Computed values

Calculations on an Y vacancy in cubic yttrium oxide (#206) (charge 0, spin 1/2, on the Y site with 6 O at a mean 2.28 Å, about C2 symmetry, nucleus: Y with 6 O at 2.23 to 2.35 Å, 5.02 Å from the atom with the most spin, mean of 2 alike) with r2SCAN on HSE06 geometries (remark: the isotropic part lacks core polarization) yield an isotropic ⁸⁹Y hyperfine coupling a of -1.12 MHz and an axial ⁸⁹Y hyperfine coupling b (A∥ = a + 2b) of -0.27 MHz.